compound & symmetry & system & functional & lattice constant a [Å] & lattice constant b [Å] & lattice constant c [Å] & mean distance from the doped site to its 6 nearest neighbours [Å] & change in volume per atom [%] \\
\hline
S$_{5}$SeSr$_{6}$ & C2/m, no. 12 & substitutional Sc on the Sr site (ScSr) (site 1 of 2), substituted fraction x = 1/24 & DFT-r2SCAN & 7.396 & 12.81 & 7.399 & 2.782 & -2.021 \\